{"formula": "ScGe2SbSeS4", "sg": "Cm", "xc": "HSE06 hybrid DFT", "remark": "doubtful: the cell and its end members may not have kept one structure", "energy of mixing from ScGe2SbSe5 and ScGe2SbS5 in the Cm structure [meV/atom]": 5.221}
{"formula": "ScGe2SbSe4S", "sg": "Cm", "xc": "DFT (PBEsol)", "remark": "doubtful: the cell and its end members may not have kept one structure", "energy of mixing from ScGe2SbSe5 and ScGe2SbS5 in the Cm structure [meV/atom]": 0.104}